Calculated properties

compound; case; theory; remark; result
breakdown of the acetylacetonate complex Al(CH3CH(CH2)CH3)2(acac) into Al(CH3CH(CH2)CH3)(acac) and CH3CH(CH2)CH3 (all adsorbed) on the aluminum/ruthenium-terminated (110) face of RuAl; acac: acetylacetonate; optB88-vdW//rev-vdW-DF2; this method puts whole depositions too far uphill; reaction energy with each species adsorbed separately -0.44 eV
H-covered 2×2 AlN(0001) with adsorbed N adatoms; reaction CH3(g) + H* → CH4(g) (abstraction by a radical) at a surface N adatom, 1.00 nm² surface cell; RPBE//r²SCAN+rVV10; not checked against measurements; "energy change on going from the separated reactants to the separated products 0.25 eV; reaction energy ΔE, separated reactants → adsorbed products (before desorption) 0.27 eV; energy needed to release the adsorbed product into the gas phase -0.02 eV"
amorphous La2Si2O7; reaction Si-O + HF → Si-F + H-O of one molecule with one Si-O bond, at one 1.64 Å bond picked for a low product, with the attacked Si bonded to 4 O, and the leaving O to 1 Si and 2 La at angles of 96° and 108° to the bond; PBE0-D3(BJ) on r²SCAN+rVV10 geometries; "the same calculation in r2SCAN+rVV10 missed its lab check on reaction energies; a learned potential made the glass; other bonds change too; the search is unsure in glasses with a metal"; energy of the product minus that of the free molecule plus the empty glass -1.13 eV
the reaction Zr(CH3O)(MeCp)(CH3)* → Zr(CH3O)(MeCp)* + CH3* on Al-terminated D023-ZrAl3(110); -; rev-vdW-DF2; this method puts whole depositions too far uphill; reaction energy with each species adsorbed separately -0.27 eV
surface step C2H2* + O* → CHC* + OH* on the (100) face of iridium; -; RPBE//rev-vdW-DF2; not checked against measurements; reaction energy with each species adsorbed separately 0.19 eV
pristine NiO(100) surface; etch step PF3(g) → F (on 1 Ni) + PF2 (on 1 O), which forms POF2, where the POF2 is held as an anion (PF3 breaking its P-F bond), 1.38 nm² surface cell; ωB97M-V//r²SCAN+rVV10; "not checked against measurements; no Hubbard U"; ΔE from the separated reactants to the product 0.15 eV
the reaction CH3OH* → CH2OH* + H* on Si-terminated ZrSi2(021) (axes c < a < b); -; rev-vdW-DF2; not checked against measurements; reaction energy with each species adsorbed separately -0.69 eV
surface reaction CH3CH2OH(ad) → CH3CHOH(ad) + H(ad) on ethylbenzene-modified Mo(110) (1.7 molecules nm⁻²); 1.75 nm² cell, PhEt: ethylbenzene; r²SCAN+rVV10//rev-vdW-DF2; "not checked against measurements; the search may have missed a lower arrangement of the layer"; reaction energy with each species adsorbed separately -0.55 eV
pristine InAs(110) surface; etch step SF4(g) → 2 F (each on 1 In) + SF2 (on 1 As) (SF4 breaking its S-F bond), 1.57 nm² surface cell; RPBE//r²SCAN+rVV10; not checked against measurements; ΔE from the separated reactants to the product -0.73 eV
Si2H6(ads) → SiH3SiH2(ads) + H(ads) on Si-terminated IrSi(011), axes b < a < c, at an F precoverage of 5.1 nm⁻²; surface cell area 1.57 nm²; r²SCAN+rVV10//rev-vdW-DF2; "not checked against measurements; an adsorbed state may be short-lived; it may split as it lands; a bond is so stretched that an adsorbate may be little more than its pieces"; reaction energy with each species adsorbed separately -2.31 eV
reaction Al(C2H5)(acac)* → Al(acac)* + C2H5* on Al-terminated NiAl(100); acac: acetylacetonate; r²SCAN+rVV10//rev-vdW-DF2; this method puts whole depositions too far uphill; reaction energy with each species adsorbed separately 0.59 eV
the reaction CuCl* + H* → Cu* + HCl* on Al-terminated θ-CuAl2(001) precovered with 19.2 H per nm²; 1.46 nm² cell; optB88-vdW//rev-vdW-DF2; this method puts whole depositions too far uphill; reaction energy with each species adsorbed separately 1.46 eV
the reaction SiH3Cl* → SiH3* + Cl* on Co/Si-terminated CoSi(100) precovered with 3.4 CH2CHCH2 per nm²; 1.17 nm² cell; RPBE//rev-vdW-DF2; "not checked against measurements; the layer rearranges into a higher form than its reference, and a lower one may exist; it may split as it lands"; reaction energy with each species adsorbed separately -0.27 eV
(0001) face of β-Si3N4 bearing 6.0 NH2 and 6.0 NH per 100 Å²; "reaction N-H* + N-Ti(OiPr)3* → (N)2Ti(OiPr)2* + iPrOH (later ligand exchange; following N-H* + Ti(OiPr)4 → N-Ti(OiPr)3* + iPrOH; the grafted Ti is bonded to one NH of the surface), 1.50 nm² supercell"; RPBE//r²SCAN+rVV10; "not checked against measurements; may be largely strain"; "reaction energy ΔE with the products at infinite separation 0.91 eV; ΔE_rxn to the adsorbed products, prior to product desorption 1.08 eV; energy change on desorption of the product molecule (adsorbed → gas) -0.17 eV"
hydroxylated α-Al2O3(0001) with 15.3 bridging OH/nm²; "reaction O-H* + O-AlEt2* → (O)2AlEt* + C2H6 (later ligand exchange; following O-H* + AlEt3 → O-AlEt2* + C2H6; the grafted Al is bonded to one O and one OH of the surface), 1.37 nm² surface cell"; r²SCAN+rVV10; not checked against measurements; reaction energy to separated products at the most favourable site found -1.68 eV
bare Rh(111); reaction CCTBA → CO* + C11H10Co2O5* (dissociative adsorption), 0.99 nm² cell; rev-vdW-DF2//r²SCAN+rVV10; "not checked against measurements; its electronic state is in doubt; other bonds change too; r2SCAN+rVV10's magnetism here may be an artefact"; ΔE_rxn from the separated reactants to the product -5.94 eV
bond scission in Ta(CH3O)5(NH)* to give Ta(CH3O)4(NH)* and CH3O* on the N-terminated ε-TaN(10-11) slab; -; r²SCAN+rVV10//rev-vdW-DF2; this method puts whole depositions too far uphill; reaction energy with each species adsorbed separately -1.38 eV
AlF3/α-AlF3(01-12) with one AlF3 unit added; ligand transfer F* + SiI(CH3)3 → I* + SiF(CH3)3, which hands I to the added Al atom (originally bonded to 5 F), 1.92 nm² surface cell; rev-vdW-DF2//r²SCAN+rVV10; "not checked against measurements; the product has a lower form"; "energy change of reaction, separated reactants to products after desorption 0.73 eV; energy of the desorbed gaseous product relative to its adsorbed state 1.30 eV"
the reaction CH3CH2OH* → CH3CHOH* + H* on Ru(0001) precovered with 2.9 tmm per nm²; 1.02 nm² cell, tmm: trimethylenemethane; rev-vdW-DF2; not checked against measurements; reaction energy with each species adsorbed separately 0.47 eV
AlH* + * → Al* + H* on Pt(111), with * a surface site; -; r²SCAN+rVV10//rev-vdW-DF2; this method puts whole depositions too far uphill; reaction energy with each species adsorbed separately -0.07 eV
reaction Al(C2H5)2(EtCp)* → Al(C2H5)(EtCp)* + C2H5* on Al-terminated Ni2Al3(10-11); -; optB88-vdW//rev-vdW-DF2; "this method puts whole depositions too far uphill; an adsorbate's ring lies on the surface, and has nearly left its metal"; reaction energy with each species adsorbed separately -0.50 eV
surface reaction SiHCl3_ad → SiHCl2_ad + Cl_ad on Si-terminated NbSi2(10-12) in the presence of 5.2 coadsorbed I per nm²; surface cell area 1.53 nm²; r²SCAN+rVV10//rev-vdW-DF2; "not checked against measurements; the surface itself rearranges"; reaction energy with each species adsorbed separately -0.48 eV
fragmentation of surface-bound AlH(CH3)2 into AlH(CH3) and CH3 adsorbates on Al-terminated Al3Ta(110) after preadsorption of 8.6 × 10¹⁴ Cl atoms/cm²; surface cell area 1.4 nm²; RPBE//rev-vdW-DF2; "this method puts whole depositions too far uphill; the surface itself rearranges; the layer rearranges into a lower form than its reference; an adsorbed state may be short-lived; the layer has a lower arrangement that the search missed; may include a further rebuilding of the surface"; reaction energy with each species adsorbed separately 0.47 eV
reaction H2* → 2 H* on Si-terminated tetragonal WSi2(112) precovered with 12.1 Si per nm²; surface cell area 1.24 nm²; r²SCAN+rVV10//rev-vdW-DF2; "not checked against measurements; the surface itself rearranges"; reaction energy with each species adsorbed separately -0.77 eV
GaN(0001), with three Cl for every four top Ga atoms; ligand transfer Cl* + Hacac → acac* + HCl, which hands acac to a top Ga atom (originally bonded to 3 N and 2 Cl), 1.05 nm² cell; RPBE//r²SCAN+rVV10; "not checked against measurements; other bonds change too; the polar slab has an unscreened field"; "energy change of reaction, separated reactants to products after desorption 1.49 eV; reaction energy before product desorption, relative to the separated reactants 2.60 eV"
Ge(001)-(2×1), bare except at the reaction site; reaction Br* + H* → HBr(g) (recombinative desorption) at neighbouring atoms of two dimers in one row (Ge-Br and Sn-H), 2.56 nm² surface cell; RPBE//r²SCAN+rVV10; not checked against measurements; reaction energy ΔE_r to the isolated products 0.87 eV
(101) surface of α-cristobalite SiO2 with 4.9 Q³ silanols per nm²; "reaction O-Al(iBu)2* + NH3 → O-Al(iBu)(NH2)* + isobutane (co-reactant's ligand exchange; following O-H* + Al(iBu)3 → O-Al(iBu)2* + isobutane; the grafted Al is bonded to one O and one OH of the surface), 1.63 nm² supercell"; RPBE//r²SCAN+rVV10; not checked against measurements; "final-state energy with the by-product desorbed, referenced to the isolated reactants -0.92 eV; energy of reaction ΔE_r at the most favourable site studied (reactants and products both separated) -1.40 eV; ΔE (separated reactants → adsorbed products, before desorption) -0.48 eV; energy change on desorption of the product molecule (adsorbed → gas) -0.44 eV"
amorphous HfO2 (6.7 F nm⁻²); etch step *HfF5 + *O + HF(g) + HF(g) → *HfF5-F + *O-H + HF(g) (HF splitting its H-F bond over HfF5 and O, with a second HF as the proton's relay), at a site where one Hf atom starts bonded to F at 1.89, F at 2.06, F at 2.09, F at 2.15, F at 2.16, O at 1.96 Å, 1.19 nm² cell; ωB97M-V//r²SCAN+rVV10; "not checked against measurements; an adsorbed atom ends beneath the surface; one patch of a glass that a learned potential made; one site of one small amorphous model; the surface is metastable, as it has a lower form"; energy of reaction at the most favorable site found, from isolated reactants to desorbed products -0.88 eV
hydroxylated rutile SnO2(110), with 4.7 terminal OH and 4.7 bridging OH per nm²; reaction O-H* + InMe3 → O-InMe2* + CH4 (first ligand exchange), 1.29 nm² cell; RPBE//r²SCAN+rVV10; "not checked against measurements; other bonds change too; sensitive to the slab's thickness"; "energy change on going from the separated reactants to the separated products -1.29 eV; reaction energy ΔE, separated reactants → adsorbed products (before desorption) -1.19 eV; energy needed to release the adsorbed product into the gas phase -0.10 eV"
fluorinated β-Ga2O3(010) with 11.6 F/nm²; ligand transfer F* + Zn(CH3)2 → CH3* + ZnF(CH3), which hands CH3 to a top Ga atom (originally bonded to 3 F and 2 O), 1.37 nm² surface cell; RPBE//r²SCAN+rVV10; "not checked against measurements; the surface is metastable, as it has a lower form"; "reaction energy before product desorption, relative to the separated reactants -0.24 eV; reaction energy ΔE = E(separated products) − E(separated reactants), lowest-energy surface structure found -0.55 eV"
NH2/OH/NH-terminated a-Si2N2O (1.7, 3.4 and 3.4 groups/nm², respectively); etch step (*NH)2(*O)SiF + HF(g) → (*NH)2SiF2 + *OH (HF breaking the Si-O back bond, with a neighbouring group of the surface as the proton's relay), 1.18 nm² cell, at the silicon atom that initially has bonds of 1.59 Å to fluorine, 1.64 Å to oxygen and 1.69 and 1.71 Å to nitrogen and loses the 1.64 Å bond; HSE06-D3(BJ)//r²SCAN+rVV10; "not checked against measurements; its edge-sharing tetrahedra may be unusually reactive; one patch of a glass that a learned potential made; one site of one small amorphous model; the surface is metastable, as it has a lower form"; reaction energy ΔE_r (product relative to isolated reactants) -0.61 eV
hydrogenated amorphous silicon carbonitride (SiCN:H) with 21% H (modelled as Si46N32C26H28); reaction Si-H + H2 → Si-H + H2 of one molecule with one Si-H bond, at one 1.47 Å bond picked for a low transition state, with the attacked Si bonded to 1 H, 2 N and 1 C, and the leaving H to 1 Si; r²SCAN+rVV10; "this method missed its lab check on reaction energies; the glass is a bond-switching model; this glass's gap and easiest reactions may be those of defects; an exchange, so it measures only a rearrangement of the glass"; overall reaction energy from the separated molecule and glass to the reacted glass and gaseous by-product (negative if exothermic) 0.00 eV